Computed values

HSE06 predicts that Ba₅In [P4/mmm] (+2.4% biaxial strain in the (100) plane) has an average volume per atom of 60.7 Å³/atom. PET-OMat-S (machine-learned potential) predicts that ordered RuGe₀.₅Sn₀.₅ [P4/mmm] (remark: without LO-TO splitting) has a highest phonon wavenumber at q = 0 (without LO–TO splitting) of 249 cm⁻¹.